DFT results

formula & case & theory & remark & result \\
\hline
low quartz (silica) & complex of an O vacancy defect and a Hf substitutional on Si, charge +1, spin 1/2, about C1 symmetry, nucleus: O with 2 Si at 1.59 to 1.65 Å, 1.59 Å from the atom with the most spin & DD-PBE0 on HSE06 geometries & this charge is never the stable one & isotropic hyperfine interaction with the oxygen-17 nucleus -59.8 MHz; ¹⁷O anisotropic hfi parameter (A∥ − a)/2 -12.5 MHz; quadrupolar coupling constant χ of oxygen-17 -5.27 MHz; Voronoi atomic spin population ρ 0.077 electrons \\
m-hafnium oxide & B substitutional on Hf, charge +1, spin 1, about C1 symmetry, nucleus: O with 3 Hf at 2.08 to 2.18 Å and 1 O at 2.19 Å, 4.69 Å from the atom with the most spin & r2SCAN on HSE06 geometries & a lower, rearranged state exists; in a test radical the isotropic part was over 25% off the all-electron value & isotropic hyperfine interaction with the oxygen-17 nucleus -34.2 MHz; ¹⁷O anisotropic hfi parameter (A∥ − a)/2 -25.4 MHz \\